CoNi2InSb [P3m1]
functional: DFT-PBEsol
elastic modulus C33: 248.3 GPa
elastic modulus C44: 56.63 GPa
Drude plasma energy ħω_p averaged over directions: 4.546 eV
ab-plane unscreened plasma frequency: 5.251 eV
Drude plasma energy ħω_p along the c axis: 2.618 eV
product of resistivity and electron mean free path, averaged over directions: 9.723 10⁻¹⁶ Ω m²